DFT results

TPSS predicts that ZrFe6Si3Ge3 [P3m1] (remark: not the ground state) has a net magnetic moment μ of 0.61 μB/atom. vdW-DF-cx predicts that beta-NiMn has a net magnetic moment μ of 2.17 μB/atom. r²SCAN gives a (110)-oriented film of MnCoAl2 intermetallic (approximately 8 Å thick, with Ga on the outermost Al sites) a net magnetic moment μ of 0.94 μB/atom. r²SCAN gives iron cobalt boride (FeCoB2) [No. 31] a net magnetic moment μ of 0.32 μB/atom. optB86b-vdW gives the (110) surface of IrNi2Cu [Pmmm] (8.5 Å film) a net magnetic moment μ of 0.24 μB/atom. GGA-PBEsol gives a (110)-oriented surface of Fe3Sn intermetallic [No. 225] (6.3 Å slab) a net magnetic moment μ of 1.84 μB/atom. GGA-PBE predicts that alpha-titanium trichloride has a net magnetic moment μ of 0.25 μB/atom. r²SCAN gives a (11-20)-oriented surface of silver chromium disulfide (AgCrS2) [No. 160] (5.3 Å slab) a net magnetic moment μ of 0.75 μB/atom. PW91 predicts that rock-salt manganese(II) oxide [No. 225] (remark: not the ground state) has a net magnetic moment μ of 2.37 μB/atom. WC gives a (11-20)-oriented surface of iron platinum (FePt) [No. 166] (8.1 Å slab) a net magnetic moment μ of 1.68 μB/atom. AM05 gives L12 NiPt3 [No. 221] a net magnetic moment μ of 0.24 μB/atom. DFT-LDA gives the (110) surface of Heusler TiCo2Sn [Fm-3m] (6.5 Å film) a net magnetic moment μ of 0.01 μB/atom. DFT-LDA predicts that a (110)-oriented surface of C1b MnPtSb (4.4 Å slab) has a net magnetic moment μ of 1.35 μB/atom. In the lab, Co (P63/mmc) shows a saturation moment per atom of 1.7 μB (0 K). GGA-PBE gives cobalt (Co) [No. 227] a net magnetic moment μ of 1.76 μB/atom. rev-vdW-DF2 gives RuFeCl6 [R3] a net magnetic moment μ of 0.50 μB/atom. r²SCAN predicts that a (11-20)-oriented film of chromium diboride (CrB2) (film thickness ~7 Å) has a net magnetic moment μ of 0.39 μB/atom.